DFT results

- rhombohedral Sb, H_i (q = 0) center, 32-atom supercell, elemental reference states: DFT (PBEsol) E_form 1.0 eV